Calculated properties

We ran PBEsol on HSE06 geometries on the (Ge_Y + V_O) complex in bixbyite Y2O3 (charge -2, spin 1/2, on the Y site with 6 O at a mean 2.28 Å, about C1 symmetry, nucleus: Y with 5 O at 2.23 to 2.29 Å, 3.24 Å from the atom with the most spin) (remark: the isotropic part lacks core polarization) and found that its ⁸⁹Y isotropic hyperfine coupling constant is -9.27 MHz and its axial component b of the ⁸⁹Y hyperfine tensor (where A∥ = a + 2b) is -1.63 MHz.
When an Y_Ti center in rutile (TiO2) (charge 0, spin 1/2, about C1 symmetry, nucleus: Y with 6 O at 2.15 to 2.20 Å, part of the defect, 3.52 Å from the atom with the most spin) is calculated with DD-PBE0 on HSE06 geometries (remark: the isotropic part lacks core polarization), the ⁸⁹Y isotropic hyperfine coupling constant is 0.34 MHz and the axial component b of the ⁸⁹Y hyperfine tensor (where A∥ = a + 2b) is -0.05 MHz.
When the (Y_Al + Zr_Al) complex in sapphire (Al2O3) (charge 0, spin 1/2, about C3 symmetry, nucleus: Y with 6 O at 2.08 to 2.28 Å, part of the defect, 2.86 Å from the atom with the most spin) is calculated with DD-PBE0 on HSE06 geometries (remark: hardly checked against measurements for such a metal; the isotropic part lacks core polarization), the ⁸⁹Y isotropic hyperfine coupling constant is -5.30 MHz and the axial component b of the ⁸⁹Y hyperfine tensor (where A∥ = a + 2b) is -0.85 MHz.